Simulation summary

the reaction Ir(EtCp)(cod)* → Ir(cod)* + (EtCp)* on Ir(211) precovered with 7.7 CO per nm² (1.82 nm² cell, cod: 1,5-cyclooctadiene) was studied in RPBE//rev-vdW-DF2 (remark: DFT didn't follow the whole path; the reactant is unbound in this method, so this means little), where its E_TS − E_IS, with the adsorbed reactant as initial state equals 1.41 eV.

Within rev-vdW-DF2, *MoO2Cl2 → *MoOCl2 + *O on Mo(321) predosed with boron to 16.2 atoms nm⁻² (A = 1.11 nm²) (remark: this method missed its lab check on clean surfaces' barriers; it may split as it lands; the search may have missed a lower arrangement of the layer) is found to have an E_TS − E_IS, with the adsorbed reactant as initial state of 1.11 eV.

the reaction CH3OH* → CH3* + OH* on Rh(111) precovered with 2.5 Me-amd per nm² (1.57 nm² cell, Me-amd: N,N'-dimethylacetamidinate) was studied in r²SCAN+rVV10//rev-vdW-DF2 (remark: the same calculation in rev-vdW-DF2 missed its lab check on clean surfaces' barriers; the barrier may be too high, as the path starts above the reactants' lowest state; the slab's lower magnetic state isn't used), where its E_TS − E_IS, with the adsorbed reactant as initial state equals 1.95 eV, its reverse activation barrier from the separately adsorbed products equals 2.33 eV and its transition-state energy referenced to the vapor-phase reactant equals 1.13 eV.